DFT results

r2SCAN+U run on SrPu4O12 in C2/m finished: mean Bader basin volume (Sr) = 15.7 Å³, mean Bader basin volume (Pu) = 15.3 Å³, mean Bader basin volume (O) = 16.4 Å³